{"formula": "bare GaN(10-10) surface", "case": "surface Ga atom (bonded to 3 N, and to C of the adsorbate; 0.1 Å above the adsorbate-free surface's top heavy atom; one of 2 alike) beside reacted GaMe3 (split into CH3Ga (on Ga and N) and 2 × CH3 (on Ga)), coverage 1.01 per nm²", "xc": "PBEsol ΔSCF on r²SCAN+rVV10 geometries", "remark": "its lab check passed, but had no case like this; other products may be lower", "Ga 2p3/2 CLS relative to the substrate component [eV]": -0.03}
{"formula": "amorphous InGaZnO4 with 6.9 OH groups/nm²", "case": "surface Ga atom (bonded to 3 O, and to O of the adsorbate; 1.5 Å below the adsorbate-free surface's top heavy atom) beside the adsorbed product of the step O-Ta(NtBu)(NEt2)2* + H2O → O-Ta(NtBu)(NEt2)(OH)* + HNEt2 (earlier: Ta(NtBu)(NEt2)3 binds at O-H and loses NEt2 as HNEt2), coverage 0.86 per nm²", "xc": "HSE06 ΔSCF on r²SCAN+rVV10 geometries", "remark": "its lab check passed, but had no case like this; one small patch, and a learned potential made the glass; the surface is metastable, as it has a lower form; the product may have lower forms", "Ga 2p3/2 CLS relative to the substrate component [eV]": 0.56}
{"formula": "hydroxylated β-Ga2O3(010), with 5.8 terminal OH and 5.8 bridging OH per nm²", "case": "surface Ga atom (bonded to 5 O, and to O of the adsorbate; 1.8 Å below the adsorbate-free surface's top heavy atom) beside intact adsorbed HCOOH, coverage 0.73 per nm²", "xc": "PBEsol ΔSCF on r²SCAN+rVV10 geometries", "remark": "its lab check passed, but had no case like this; partly dissociated, with a bond stretched by over 18%; at best metastable, as a reacted form is lower", "Ga 2p3/2 CLS relative to the substrate component [eV]": 0.20}
{"formula": "hydroxylated α-Al2O3(0001), with 15.3 bridging OH per nm²", "case": "Ga atom (in C4H10Ga; bonded to 2 C, and to 2 O of the surface) of the adsorbed product of the step O-H* + GaEt3 → O-GaEt2* + C2H6, coverage 0.73 per nm²", "xc": "PBEsol ΔSCF on r²SCAN+rVV10 geometries", "remark": "not checked against measurements; the product may have lower forms", "Ga 2p3/2 core-level binding-energy shift relative to Ga bonded to 3 C in gaseous GaEt3 [eV]": -1.66}
{"formula": "OH-terminated α-cristobalite SiO2(101) bearing 4.9 single Si–OH groups per square nanometer", "case": "Ga atom (bonded to 3 C, and to O of the surface) of intact adsorbed Ga(iPr)3, coverage 0.61 per nm²", "xc": "HSE06 ΔSCF on r²SCAN+rVV10 geometries", "remark": "not checked against measurements", "core-level Ga 2p3/2 binding-energy shift (relative to Ga bonded to 3 C in gaseous Ga(iPr)3) [eV]": -1.15}
{"formula": "bare In0.5Ga0.5As(110) surface", "case": "surface Ga atom (bonded to 3 As, and to O of the adsorbate; 0.6 Å below the adsorbate-free surface's top heavy atom) beside intact adsorbed acetic acid, coverage 0.69 per nm²", "xc": "HSE06 ΔSCF on r²SCAN+rVV10 geometries", "remark": "its lab check passed, but had no case like this; the alloy is an ordered stand-in", "Ga 2p3/2 CLS relative to the substrate component [eV]": 0.15}
{"formula": "ruthenium (0001) bearing a complete H adlayer in the fcc positions", "case": "Ga atom (in a molecule with no bond to the surface; bonded to 3 C) of intact adsorbed GaEt3, coverage 0.99 per nm²", "xc": "r²SCAN ΔSCF on r²SCAN+rVV10 geometries", "remark": "not checked against measurements; a charge-transfer final state, so the main line may lie higher", "ΔBE(Ga 2p3/2) + Φ(adsorbate-free surface), relative to Ga coordinated to 3 C in gaseous GaEt3 [eV]": -1.55, "final-state (screening) part of the Ga 2p3/2 shift (relative to Ga bonded to 3 C in gaseous GaEt3, after adding the adsorbate-free surface's work function) [eV]": -1.61}